Simulation summary

| formula | space group | case | theory | remark | work function [eV] |
|---|---|---|---|---|---|
| U2N2Te | I4/mmm | (101) surface, 3.7 Å film | DFT-LDA | - | 2.7 |
| tetragonal La4CoTe2(100) slab | I4/mmm, no. 139 | 4.8 Å thick | DFT (PBEsol) | - | 2.8 |
| tetragonal Pd4Si(101) slab | P4/nbm, no. 125 | 9.1 Å thick | HSE06 hybrid DFT | - | 4.7 |
| tetragonal VWGeSi3(110) slab | P4mm, no. 99 | 11.3 Å thick | r2SCAN meta-GGA | - | 4.2 |
| monoclinic Pd8AuZn2(100) slab | C2/m, no. 12 | 13.1 Å thick | HISS | - | 4.7 |
| tetragonal Sc4BBi2(001) slab | I4/mmm, no. 139 | 15.0 Å thick | HSE06 hybrid DFT | - | 2.8 |
| tetragonal ordered Ta0.5Nb2.5W(100) slab | I4/mmm, no. 139 | 11.4 Å thick | DFT (PBEsol) | - | 4.6 |
| tetragonal MnPt7Si2(100) slab | I4/mmm, no. 139 | 5.9 Å thick | r2SCAN meta-GGA | not the ground state | 5.1 |
| tetragonal Cu4Al(101) slab | I4/m, no. 87 | 9.2 Å thick | r2SCAN meta-GGA | - | 4.4 |
| orthorhombic Zr2CSi(100) slab | Pmn21, no. 31 | 4.8 Å thick | TM | - | 3.5 |
| orthorhombic ZrWGe(001) slab | Pnma, no. 62 | 12.4 Å thick | r2SCAN meta-GGA | - | 4.2 |
| HfTaC2 | P4/nmm | (101) surface, 9.0 Å film | optB88-vdW | - | 4.5 |
| RhPdAs | - | (100)-cut slab, thickness t ≈ 8 Å (ordered-cell indices), Ir substitution at the outermost Rh sites | HSE06 hybrid DFT | - | 4.9 |
| PtBi2Se | R-3m | (11-20) surface, 4.0 Å film | HSE06 hybrid DFT | - | 4.4 |
| orthorhombic ScPtIn2(001) slab | Cmcm, no. 63 | 15.1 Å thick | r2SCAN meta-GGA | - | 4.1 |
| NbMo3S8 | - | neutral Mo vacancy (site 2 of 3) in a sheet, 36-atom cell | DFT (PBEsol) | - | 5.8 |
| trigonal Mn2Ga2Ge(10-10) slab | P-3m1, no. 164 | 7.1 Å thick | r2SCAN meta-GGA | doubtful | 4.2 |
| tetragonal Ta4FePt(101) slab | P4/mcc, no. 124 | 3.9 Å thick | DFT (PBEsol) | - | 4.3 |
| trigonal Ta2VO6(11-20) slab | P-31m, no. 162 | 7.7 Å thick | DFT (PBEsol) | - | 4.4 |
| tetragonal Ir2CoPt(110) slab | P4mm, no. 99 | 3.8 Å thick | vdW-DF-C09 | - | 5.2 |
| YPtPdIn | - | (110)-cut slab, ≈12 Å thick, In → Ga substitution at the outermost In sites | HSE06 hybrid DFT | - | 3.4 |
| tetragonal Hf2CN(110) slab | P4/nmm, no. 129 | 6.8 Å thick | HSE06 hybrid DFT | doubtful | 2.7 |
| orthorhombic Ir2Si(001) slab | Pnma, no. 62 | 7.6 Å thick | r2SCAN+SOC | - | 5.0 |
| tetragonal Ca5Zn4Ga(101) slab | P4/mmm, no. 123 | 3.5 Å thick | r2SCAN meta-GGA | - | 3.1 |